DFT results

Compound, Space group, System, Theory, Remark, Result
HfZrO₄, No. 7, "point defect C_O, on the O site with 2 Hf + 2 Zr neighbours at a mean 2.19 Å, and after taking an electron on the O site with 2 Hf + 2 Zr neighbours at a mean 2.19 Å, net spin 0 μB at charge +4 and 1 μB at charge +3, in a metastable form at charge +3", HISS, it has rearranged away from the named sites; the host also self-traps holes; such values missed their lab check, "Eem for hole capture at q = +3 (vertical, if radiative) 3.53 eV; vertical optical ionization energy, hole to the valence band, initial charge state +4 6.15 eV"
GaAs, -, "V_Ga–Be_Ga complex, net spin 0 μB at charge 0 and 1 μB at charge -1, in a metastable form at charge -1", DFT-HSE06, the same atoms are lower as another defect; the spin is unsure; may be a broken-symmetry spin state; such energies were too low in their lab check, "vertical photoluminescence energy for electron capture at charge 0 0.76 eV; vertical optical ionization energy, hole to the valence band, initial charge state 0 0.59 eV"